Computed values

Calculations on NbPtGa (space group F-43m) with GW (G0W0@r2SCAN) yield a calculated minimum direct band gap of 1.044 eV. With DFT-HSE06, we obtain for trigonal Ga₂AsSb (space group #156) (at 6 GPa) a calculated minimum direct band gap of 0.342 eV. Experimentally, GaAs0.5Sb0.5 (alloy, F-43m) at ambient pressure has a band gap of 0.81 eV. With PBE0, we obtain for orthorhombic Ca₂ZnO₃ (space group #36) a calculated minimum direct band gap of 4.967 eV. With DD-RSH-CAM, we obtain for tetragonal In₂Ga₃AlAs₆ (space group #115) a calculated minimum direct band gap of 1.046 eV. Calculations on CdHfN2 (space group R-3m) with DFT-HSE06 yield a calculated minimum direct band gap of 3.318 eV. Calculations on Rb2CaI3Cl (space group Immm) with DFT-HSE06 yield a calculated minimum direct band gap of 4.883 eV. Calculations on tetragonal BaSe₂S (space group #113) (-2% uniaxial strain along [100]) with DFT-r2SCAN yield a calculated minimum direct band gap of 1.275 eV. Calculations on rhombohedral Ga₇AlAs₇P (space group #160) with SCAN+rVV10 yield a calculated minimum direct band gap of 0.915 eV.